DFT results

[DD-r2SCAN + one-dimensional multiphonon theory with HSE06 coupling] 4H-CSi [P63mc], aluminum–aluminum complex (Al_Si–Al_Si), h-site Si next to h-site Si, N↑ − N↓ equivalent to 1 μB with defect charge -1 and 0 μB with defect charge -2 (remark: the pair isn't bound at some charges; from an extrapolated curve; such values missed their lab check badly, and real capture can be far faster): direct NMP hole capture cross section, 300 K, charge state -2 = 5e-15 cm²